First-principles data

Ba2Ag(BO3)2 (space group C2/m) by DFT-r2SCAN => mean electron mass 1.00 electron masses
ZnPd$_{2}$Mo (space group P4/mmm, No. 123) by DFT-r2SCAN => unscreened plasma energy of free electrons 3.67 eV, least unscreened plasma energy over polarisations 3.60 eV, lowest plasmon 19.39 eV, plasmonic quality −ε1/ε2 at 633 nm 0.15, sunlight absorbed by an opaque piece 36 %, daylight through a 10 nm film 18 %